- bare TiN(100), reaction Ru(C6H6)(chd) → Ru(chd)* + C6H6* (Ru(C6H6)(chd) = (benzene)(1,3-cyclohexadiene)ruthenium) at a full inhibitor layer of butanethiol (bound by BuSH → C4H9S* + ½ H2; 5.6 per nm²), 1.78 nm² cell, gas at 10 Pa: transition-state theory on r2SCAN+rVV10 (remark: not checked against measurements; from a constrained structure, not a true saddle; its electronic state is in doubt; the final products' energy is unknown; the inhibitors move aside, over an unknown barrier; the reference layer relaxed to a lower form; with estimated vibrations) base-10 logarithm of the per-site net rate in s⁻¹ at 150 °C, assuming no competing reactions -73.1, base-10 logarithm of the per-site net rate in s⁻¹ at 250 °C, assuming no competing reactions -59.3, base-10 logarithm of the per-site net rate in s⁻¹ at 350 °C, assuming no competing reactions -50.0